First-principles data

HfN (P63/mmc), (20-21) surface by r²SCAN => surface energy per unit area 2.22 J m-2
In$_3$La$_3$Ru$_2$ (C2/m), (001) surface plane by r²SCAN => surface energy per unit area 0.94 J m-2
Mn$_3$Nb$_{12}$Sn (Fm$\bar{3}$), (211) surface plane by r²SCAN => surface energy per unit area 2.31 J m-2
Co$_2$GeSc (Fm$\bar{3}$m), (210) surface plane by r²SCAN => surface energy per unit area 2.01 J m-2